First-principles data

[PET-OMAD-S+D3(BJ) (machine-learned potential)] TlSiS3 (P-31m), +1.5% biaxial strain in the (0001) plane: atomic volume = 21 Å^3/atom
[PBEsol] CsIrTe2 (R-3m): electron effective mass = 0.21 mₑ
[HSE06] Zr₂AlC (R3m): density of states within about 0.2 eV of the Fermi energy = 0.223 states/eV per atom, Fermi velocity averaged over the Fermi surface = 6.373 10⁵ m/s
[r²SCAN+D3(BJ)-ATM] K₂Li₂SnTe₄ (Fmm2): mean electronic dielectric constant ε_∞ = 5.713, long-wavelength refractive index n_∞ averaged over polarisation directions = 2.390
[HSE06] Al₃PBiSb (P3m1): atomic volume = 27 Å^3/atom
[HSE06] MgIn₂Te₄ (P-42m): calculated E_gap = 1.6 eV
[r²SCAN] Ga₃P₂As (Pmm2): atomic volume = 21 Å^3/atom
[TM] Ru₃RhSn₈ (P422): calculated E_gap = 0.0 eV
[MACE-MPA-0 (machine-learned potential)] NiSi₂ (Fm-3m), +3% uniaxial strain parallel to [110]: lowest zone-centre optic mode frequency (negative when imaginary) = 241.4 cm-1
[HSE06] BaSr₂CaSe₄ (Cmmm), (010) biaxial strain, ε = -1.5%: calculated smallest valence-to-conduction band gap at the same k-point = 2.858 eV
[MACE-MPA-0 (machine-learned potential)] Ta4CN3 (P2/m): atomic volume = 11 Å^3/atom
[r²SCAN] PbSi₂Ge (Cm): average distance between Si and its 4 nearest neighbours = 2.482 Å, average distance between Ge and its 4 nearest neighbours = 2.536 Å
[r²SCAN] CsRbLi₂Te₂ (P4mm): a = 5.011 Å, c lattice constant = 8.196 Å, theoretical density = 3.933 g cm⁻³, ⟨d_NN⟩ = 3.173 Å, average distance between Cs and its 14 nearest neighbours = 4.022 Å
[MACE-MPA-0 (machine-learned potential)] Mg₂Ni₃As (R-3m) (remark: without LO-TO splitting): top zone-centre optical mode = 299 cm-1
[HSE06] Ag₂HgSiSSe₃ (Cm): lowest zone-centre optic mode frequency (negative when imaginary) = 23.86 cm-1
[DD-PBE0] HfGe₃O₈ (P2/m): calculated E_gap = 4.0 eV
[r²SCAN] Ba₃PdO₄ (I4/mmm) (remark: doubtful): electron effective mass = 0.58 mₑ
[Hartree-Fock] K₂SnMg₂Te₄ (C2/m): calculated E_gap = 6.2 eV
[PBEsol] NaYO₂ (P6₃/mmc), +2% uniaxial strain parallel to [11-20]: lowest zone-centre optic mode frequency (negative when imaginary) = 30.89 cm-1, mean electronic dielectric constant ε_∞ = 3.631, long-wavelength refractive index n_∞ averaged over polarisation directions = 1.905
[r²SCAN+rVV10] NiAgCu₃Al₂ (Cm): density of states within about 0.4 eV of the Fermi energy = 0.302 states/eV per atom
[WC] Zr₅AlC₂ (P-6m2): density of states within about 0.2 eV of the Fermi energy = 0.445 states/eV per atom
[HISS+SOC] CaMgBiBr (R-3m): calculated E_gap = 1.5 eV
[PBEsol] TaReSi (P-62m): atomic volume = 15 Å^3/atom
[r²SCAN] CdZn₃S₃Te (P3m1), P = 1 GPa (remark: without LO-TO splitting): top zone-centre optical mode = 339 cm-1